[DFT-r2SCAN] tetragonal Ga2IrRh (P4/mmm, tetragonal): mean Bader charge (Rh) = -0.64 e, mean Bader charge (Ir) = -0.91 e, mean Bader charge (Ga) = 0.77 e
[DFT-r2SCAN] orthorhombic Co6Fe5Mn (Immm, orthorhombic): mean Bader charge (Mn) = 0.46 e, mean Bader charge (Fe) = 0.27 e, mean Bader charge (Co) = -0.30 e
[DFT-r2SCAN] tetragonal Li2N4NpU (I-4m2, tetragonal): mean Bader charge (Li) = 0.88 e, mean Bader charge (U) = 2.48 e, mean Bader charge (Np) = 2.19 e, mean Bader charge (N) = -1.61 e
[DFT-r2SCAN] Y2RuGa3 (P63/mmc): mean Bader charge (Y) = 1.53 e, mean Bader charge (Ru) = -1.29 e, mean Bader charge (Ga) = -0.59 e
[DFT-r2SCAN] monoclinic MoO9Sc2Sr3 (C2/m, monoclinic): mean Bader charge (Sr) = 1.63 e, mean Bader charge (Sc) = 2.07 e, mean Bader charge (Mo) = 2.88 e, mean Bader charge (O) = -1.32 e
[r2SCAN+rVV10] monoclinic Br2Cl6Pt (C2/c, monoclinic): mean Bader charge (Pt) = 1.04 e, mean Bader charge (Br) = 0.20 e, mean Bader charge (Cl) = -0.24 e
[DFT-r2SCAN] orthorhombic Co3Mn5 (Cmmm, orthorhombic): mean Bader charge (Mn) = 0.29 e, mean Bader charge (Co) = -0.49 e
[DFT-r2SCAN] hexagonal CoSc8Zn3 (P6_3mc, hexagonal): mean Bader charge (Sc) = 1.29 e, mean Bader charge (Co) = -3.13 e, mean Bader charge (Zn) = -2.39 e